Sn-O bond breaking by H2O2(aq), without O-O scission, in SnO2 modeled as a Sn(OH)3-OSn(OH)3 cluster, 3 further explicit waters, etchant at 1 mol/L, a path on which the metal first binds the new group; ωB97M-V/SMD//B3LYP-D4 (remark: this method missed its lab check; the metal has fewer neighbors than in many solids, so may react far more easily than its film; the metal may hold too few waters; ωB97M-V's barriers on metals are below measured ones; forms with a further bridge, which can be much lower, were left out); gas-phase electronic energy term in the Gibbs free energy barrier ΔG‡ at 25 °C 81.7 kJ/mol; implicit solvation contribution to the free energy barrier at 25 °C -29.5 kJ/mol; ZPE part of the Gibbs barrier (25 °C) -3.2 kJ/mol; thermal enthalpy part of the Gibbs energy barrier at 25 °C -0.4 kJ/mol; entropy term (-TΔS) of the free energy barrier at 25 °C 0.6 kJ/mol